Simulation summary

r2SCAN predicts that GaGeSe in R3̄m has an ε∞ (r2SCAN) of 8.41. r2SCAN gives Ti₃Pd₂AuBN₂ in P3m1 a formation energy from the elements of -1.1 eV atom⁻¹. PBEsol predicts that PdGaSn in F4̄3m has a magnetic moment of 0.0 Bohr magnetons per atom. HSEsol predicts that K8Ba8Nb8TeS31 in Pm has a bandgap calculated with spin–orbit coupling (SOC) of 2.84 eV, a mass density of 3.43 g cm⁻³ and a decomposition energy ΔEd (compound minus competing phases) of 12 meV atom⁻¹. r2SCANh gives TiWFe4Al2 in P4/mmm a volume per atom of 12 Å3/atom. r2SCAN predicts that Cu₅Sc₃In₂O₁₀ in P1̄ has a volume per atom of 13 Å3/atom. PBEsol gives CsSc3Zr2N6 in P-3m1 a mass density of 5.64 g cm⁻³ and a decomposition energy ΔEd (compound minus competing phases) of 62 meV atom⁻¹. r2SCAN+rVV10 predicts that the (010) surface of Cs2GeCl4 in C2/m has a surface energy of 0.2 J/m².